Computed values

With r2SCAN+rVV10, we obtain for Zn3PI3 (space group Pm) a computed direct gap Eg^dir of 2.54 eV and a computed E_gap with SO coupling of 2.37 eV.
Calculations on V3Ru (space group Immm) with r²SCAN yield a mean interband ε″ (800–2500 nm) of 47.